Simulation summary

AM05 predicts that the barium aluminum bromide BaAlBr₆ (space group Fm3̄m) has a DOS near EF (about ±0.2 eV) of 1.347 states/eV per atom.

DFT (LDA) predicts that Fe3Co2 (space group P-3m1) has a DOS near EF (about ±0.2 eV) of 0.837 states/eV per atom, a spin polarization near EF of -43.77 % and a highest spin magnetic moment among all atomic sites of 2.592 μB.